Crystal; Case; Theory; Remark; Result
Mo3Co/amorphous Al2O3 gate stack; -; r²SCAN with HSE06 band edges; "a learned potential made the glass; doubtful"; p-type Schottky barrier height 4.285 eV
amorphous Zr0.7Er0.3O1.85–4H-SiC interface; -; dielectric-dependent PBE0; "a learned potential made the glass; 4f levels left out"; calculated gate dielectric bandgap 5.775 eV
orthorhombic NiGe(001)/orthorhombic CoAsS(010) stack; -; r²SCAN+rVV10; this method failed a lab check: work of separation; interfacial work of separation 1.46 J/m^2
cubic Mo(110)/tetragonal ZnSnSb2(110) stack; -; r²SCAN+rVV10; -; "shortest nearest-neighbour distance across the interface 2.65 angstrom; interfacial dipole energy 0.27 eV"
P-3m1 Ta2C(01-11) on P42/mnm ZnF2(101); -; r²SCAN+rVV10; this method failed a lab check: work of separation; interfacial work of separation 1.55 J/m^2
F-43m AlP(110) on I-42d ZnGeP2(110); -; r²SCAN+rVV10 with dielectric-dependent hybrid r²SCAN band edges; not checked against measurements; "valence band offset Ev(film) − Ev(substrate) -0.78 eV; conduction band offset Ec(film) − Ec(substrate) -0.11 eV"
Al in place of Si at the interface of Er3Si5(11-21) on Si(001); 1.69×10¹⁴ per cm²; r2SCAN; "another sort of site lies lower; an idealized interface; this method failed its lab check"; "interstitial site energy at the interface, referenced to the main interface site -0.24 eV; dopant energy on the Si sublattice deep inside Er3Si5, relative to the primary interface site -0.13 eV"
SiGe(110) contacted by YPb2; -; r²SCAN with HSE06 band edges; this method failed its lab check; "n-type Schottky barrier height 0.68 eV; p-type Schottky barrier height 0.35 eV"